(010)-oriented Ru<sub>2</sub>Pt surface (space group Immm, no. 71), film 9.6 angstroms in thickness by r²SCAN → work function 5.0 eV
(11-20)-oriented Ge<sub>2</sub>SiC surface (space group P3m1, no. 156), film 5.3 angstroms in thickness by r²SCAN → work function 5.2 eV
BaSnPCl (space group R3m, no. 160), free-standing 2D crystal, 4-layer slab by LDA (remark: doubtful) → work function 3.8 eV
CuSe2 (space group Pnnm), (100) surface, 10.0 Å film by PBE → work function 4.9 eV
(010)-oriented NiCu<sub>5</sub> surface (space group C2/m, no. 12), film 11.3 angstroms in thickness by LDA → work function 4.9 eV
(110)-oriented B19 TiAu surface (space group Pmma, no. 51), film 7.3 angstroms in thickness by PBE → work function 4.0 eV
GeBi<sub>2</sub>Te<sub>4</sub>, Br at the Te position (next to 6 Bi) in a sheet, in-plane strain ε<sub>xx</sub> = ε<sub>yy</sub> = +3%, 6.25% Br by PBE (remark: doubtful) → work function 4.3 eV
Pt2GeSi, (001) film, about 11 Å thick (on the ordered crystal's own axes), with Pb for the outermost Si by HSEsol (remark: doubtful: this k-mesh is coarse for a metal) → work function 4.0 eV
Cu (space group Fm-3m), (111) surface, 10.3 Å film by PBE → work function 4.8 eV; vs experimental value: work function 4.94 eV (single crystal, (111) face, clean surface)
gamma-TiAl (space group P4/mmm), (110) surface, 6.0 Å film by LDA → work function 4.1 eV
MoGeSi (space group Fdd2), (010) surface, 6.6 Å film by r2SCAN+rVV10 → work function 4.3 eV
(101)-oriented MoCo surface (space group P4/mmm, no. 123), film 8.5 angstroms in thickness by r²SCAN → work function 5.0 eV
(111)-oriented PtCu<sub>3</sub> surface (space group Pm-3m, no. 221), film 10.8 angstroms in thickness by PBE → work function 5.0 eV
(010)-oriented Sb<sub>2</sub>Te<sub>3</sub> surface (space group Immm, no. 71), film 6.2 angstroms in thickness by LDA (remark: doubtful) → work function 4.2 eV; vs experimental value: Sb2Te3 (R-3m): work function 4.45 eV (bulk material)
Li2AuNiO4 (space group I-4m2), (100) surface, 4.3 Å film by PBE → work function 5.3 eV
(11-20)-oriented Pb<sub>3</sub>C<sub>2</sub>Ge surface (space group P3m1, no. 156), film 7.8 angstroms in thickness by WC → work function 4.1 eV